Simulation summary

transition-state theory on r²SCAN+rVV10 gives the reaction Si-CH3 + HBr → Si-Br + CH4 of one molecule with one Si-CH3 bond in Si27C18O45H54 supercell representing low-k OSG (SiCOH) with 2 terminal methyls per 3 Si (scissile bond of 1.85 Å chosen to give a low-energy product, attacked Si center bearing 3 O and 1 C, departing C bearing 3 H and 1 Si, angled 111°, 111° and 111° from that bond) (remark: not checked against measurements; the glass is a bond-switching model; no tunnelling or back reaction) a log10 prefactor (s⁻¹, incl. ZPE term, 25 °C) of 12.1, a log₁₀ k (k in s⁻¹, from the reactant complex, 400 °C) of 0.3, a decadic logarithm of the rate in s⁻¹, normalised per bond, with the dissolved molecules in equilibrium with 1 bar of gas at 400 °C of -6.6, a log10 prefactor (s⁻¹, incl. ZPE term, 400 °C) of 12.4, a log₁₀ k (k in s⁻¹, from the reactant complex, 900 °C) of 5.5 and a decadic logarithm of the rate in s⁻¹, normalised per bond, with the dissolved molecules in equilibrium with 1 bar of gas at 900 °C of -1.4. transition-state theory on r²SCAN+rVV10 gives the reaction Si-CH3 + HBr → Si-Br + CH4 of one molecule with one Si-CH3 bond in hydrogenated amorphous silicon carbonitride (SiCN:H) with 39% H (modelled as Si36N22C28H54) (at one 1.86 Å bond picked as typical, with the attacked Si bonded to 2 N and 2 C, and the leaving C to 3 H and 1 Si at angles of 110°, 111° and 112° to the bond) (remark: not checked against measurements; the glass is a bond-switching model; no tunnelling or back reaction) a log10 prefactor (s⁻¹, incl. ZPE term, 900 °C) of 13.3.